With rev-vdW-DF2, we obtain for a bilayer of α-In2Se3-type Al2Se3 (fourfold side down) on α-In2Se3-type Al2Se3 (fourfold side up) in AcBbA AbBcA stacking (sites lettered from the bottom, anions in capitals) (remark: not checked against measurements; sensitive to the choice of valence shells) an energy difference from the AcBbA BcCaB-stacked bilayer of 68.38 meV per unit cell and an interlayer spacing d (between the facing atomic planes) of 3.897 Å.